We ran PBE on the Fe(001) surface (space group No. 225) (8.5 Å slab) (remark: doubtful) and found that its density of states N(E) averaged over approximately E_F ± 0.2 eV is 2.245 states/eV per atom.
When the eta2-AlCu(100) surface (space group No. 12) (3.9 Å slab) is calculated with PBEsol, the density of states N(E) averaged over approximately E_F ± 0.2 eV is 0.479 states/eV per atom.
We ran PBEsol on the FeB-type LaSi(010) surface (5.9 Å slab) and found that its density of states N(E) averaged over approximately E_F ± 0.2 eV is 1.068 states/eV per atom.
We ran r2SCAN on the Fe₃Si(110) surface (space group No. 225) (4.0 Å slab) and found that its density of states N(E) averaged over approximately E_F ± 0.2 eV is 1.003 states/eV per atom, its electron spin polarization in an energy window around E_F is -48.91 % and its maximum local spin moment is 2.889 μ_B.
When the VW₃(010) surface (space group No. 65) (6.7 Å slab) is calculated with LDA, the density of states N(E) averaged over approximately E_F ± 0.2 eV is 1.029 states/eV per atom.
When LaNiZn (space group No. 189) is calculated with LDA, the density of states N(E) averaged over approximately E_F ± 0.2 eV is 0.692 states/eV per atom.
We ran AM05 on the L12 PdNi₃(111) surface (4.2 Å slab) and found that its density of states N(E) averaged over approximately E_F ± 0.2 eV is 2.030 states/eV per atom, its electron spin polarization in an energy window around E_F is -81.41 % and its maximum local spin moment is 0.740 μ_B.
We ran PBE+D3(BJ) on a two-dimensional crystal of ZrSnS₂Se₂ (space group No. 10) (1 monolayer) (remark: doubtful) and found that its density of states N(E) averaged over approximately E_F ± 0.2 eV is 0.129 states/eV per atom.
When the (10-10) surface of ZrN (space group P63/mmc) (8.2 Å film) is calculated with PBEsol, the density of states N(E) averaged over approximately E_F ± 0.2 eV is 0.382 states/eV per atom.
We ran LDA on a slab model of the (001) surface of TiSi (around 10 angstroms thick, outermost silicon swapped out for carbon) and found that its density of states N(E) averaged over approximately E_F ± 0.2 eV is 0.741 states/eV per atom.
We ran PBE on the MgIn(110) surface (space group No. 123) (13.9 Å slab) and found that its density of states N(E) averaged over approximately E_F ± 0.2 eV is 0.482 states/eV per atom.
When the HfPtBi(110) surface (space group No. 107) (7.2 Å slab) is calculated with WC, the density of states N(E) averaged over approximately E_F ± 0.2 eV is 0.736 states/eV per atom.
When the NbMo₂(101̄0) surface (space group No. 164) (7.9 Å slab) is calculated with PBE (remark: doubtful: the cells may differ in a second way, such as a distortion that only some of them made, so their differences needn't come from the stated change), the density of states N(E) averaged over approximately E_F ± 0.2 eV is 0.967 states/eV per atom.
We ran PBEsol on a slab model of the (110) surface of IrCoAl₂ (around 8 angstroms thick, outermost aluminum swapped out for nickel) and found that its density of states N(E) averaged over approximately E_F ± 0.2 eV is 1.239 states/eV per atom, its electron spin polarization in an energy window around E_F is -62.17 % and its maximum local spin moment is 1.510 μ_B.
We ran r2SCAN on TiO (space group P-62m) (remark: doubtful) and found that its density of states N(E) averaged over approximately E_F ± 0.2 eV is 0.098 states/eV per atom.
When a (001) film of SnBi (about 10 Å thick) is calculated with PBE+D3(BJ), the density of states N(E) averaged over approximately E_F ± 0.2 eV is 0.553 states/eV per atom.